DFT results

| formula | space group | system | theory | remark | result |
|---|---|---|---|---|---|
| F | Fmmm | - | HSE06+D3 | - | maximum first-shell F–neighbour separation r<sub>max</sub> 1.389 Å |
| F<sub>3</sub>NiO | C2/m, no. 12 | -2.4% [010] uniaxial strain | r²SCAN+rVV10 | - | maximum first-shell F–neighbour separation r<sub>max</sub> 2.016 Å; mean transverse normal strain 0.818 % |
| PbCl2-type cadmium(II) fluoride | - | (010)-plane biaxial strain: +3% | HSE06 | - | maximum first-shell F–neighbour separation r<sub>max</sub> 2.372 Å; ε<sub>⊥</sub> (normal to the (010) plane) -2.244 % |
| C<sub>2</sub>F<sub>2</sub>O<sub>4</sub>Xe | C2/m, no. 12 | at 0.5 GPa | rVV10 | - | maximum first-shell F–neighbour separation r<sub>max</sub> 2.057 Å; relative change in volume ΔV/V<sub>0</sub> -3.814 % |
| As<sub>2</sub>F<sub>12</sub>Zn | P-1, no. 2 | at 4.5 GPa | r²SCAN+D3(BJ) | - | maximum first-shell F–neighbour separation r<sub>max</sub> 2.010 Å; relative change in volume ΔV/V<sub>0</sub> -9.672 % |
| C<sub>12</sub>F<sub>8</sub>N<sub>4</sub>S<sub>2</sub> | C2/m, no. 12 | at 4.5 GPa | r²SCAN+D3(BJ) | doubtful: the cell may not be fully relaxed | maximum first-shell F–neighbour separation r<sub>max</sub> 1.318 Å; relative change in volume ΔV/V<sub>0</sub> -17.09 % |
| C<sub>4</sub>F<sub>4</sub>N<sub>4</sub>SSe<sub>3</sub>Sn<sub>4</sub> | Pm, no. 6 | (001)-plane biaxial strain: +0.75% | r²SCAN+rVV10 | - | maximum first-shell F–neighbour separation r<sub>max</sub> 2.564 Å; ε<sub>⊥</sub> (normal to the (001) plane) -1.106 % |
| C<sub>2</sub>H<sub>8</sub>FN<sub>4</sub>O<sub>4</sub>P | Cc, no. 9 | -0.5% [001] uniaxial strain | HSE06+D3 | - | maximum first-shell F–neighbour separation r<sub>max</sub> 1.572 Å; mean transverse normal strain 0.051 % |
| C<sub>22</sub>F<sub>14</sub> (perfluoropentacene) | P2<sub>1</sub>/c, no. 14 | (010)-plane biaxial strain: -1% | HSE06+D3 | - | maximum first-shell F–neighbour separation r<sub>max</sub> 1.337 Å; ε<sub>⊥</sub> (normal to the (010) plane) 1.549 % |
| PdO2F5 | P1 | -1.2% uniaxial strain along [001] | r²SCAN+D3(BJ) | - | maximum first-shell F–neighbour separation r<sub>max</sub> 2.117 Å; mean transverse normal strain 0.441 % |
| F<sub>5</sub>GaZn | Immm, no. 71 | +3% [100] uniaxial strain | HSE06 | - | maximum first-shell F–neighbour separation r<sub>max</sub> 1.912 Å; mean transverse normal strain -0.631 % |
| FO<sub>2</sub>RbSe | P2<sub>1</sub>/m, no. 11 | (001)-plane biaxial strain: -1.6% | HSE06 | - | maximum first-shell F–neighbour separation r<sub>max</sub> 1.862 Å; ε<sub>⊥</sub> (normal to the (001) plane) 0.920 % |
| CF<sub>5</sub>NS<sub>2</sub> | P-1, no. 2 | at 1.5 GPa | HSE06+D3 | - | maximum first-shell F–neighbour separation r<sub>max</sub> 1.584 Å; relative change in volume ΔV/V<sub>0</sub> -11.12 % |
| C17H10FN3O2 | P-1 | at 4.5 GPa | rVV10 | - | maximum first-shell F–neighbour separation r<sub>max</sub> 1.376 Å; relative change in volume ΔV/V<sub>0</sub> -15.32 % |
| α-tetrafluoromethane | - | at 6 GPa | HSE06+D3 | - | maximum first-shell F–neighbour separation r<sub>max</sub> 1.321 Å; relative change in volume ΔV/V<sub>0</sub> -24.78 % |
| CaF<sub>12</sub>Ni<sub>4</sub>Sr | C2/m, no. 12 | (001)-plane biaxial strain: +2% | HSE06 | - | maximum first-shell F–neighbour separation r<sub>max</sub> 2.062 Å; ε<sub>⊥</sub> (normal to the (001) plane) -2.146 % |